compound	case	method	remark	PDOS of cation plane 13 at the Fermi level [per eV per cation]	PDOS of cation plane 14 at the Fermi level [per eV per cation]	PDOS of cation plane 15 at the Fermi level [per eV per cation]	PDOS of cation plane 16 at the Fermi level [per eV per cation]
ferroelectric t-KNbO₃(001) (P4mm) between (001)-oriented vanadium plates with no voltage across them	16 cation planes thick, ending in NbO2 below and KO above, bcc V strained to fit the film, abrupt single-domain model, polarized away from the top interface, reached by spontaneous reversal from the opposite polarity, planes counted from the interface that the polarization points away from	r2SCAN+rVV10	not checked against measurements; the electrode is strained by up to 5.8%	0.0018	0.090	0.0026	0.20
RhAl(001)/KNbO₃(001)/RhAl(001) capacitor (P4mm film, Rh-terminated electrodes) under short-circuit boundary conditions	16 cation planes thick, ending in NbO2 below and KO above, CsCl-type RhAl strained to fit the film, abrupt single-domain model, polarized toward the top interface, planes counted from the interface that the polarization points away from	r2SCAN+rVV10	not checked against measurements; the electrode is strained by up to 5.6%	0.030	0.0019	0.26	0.073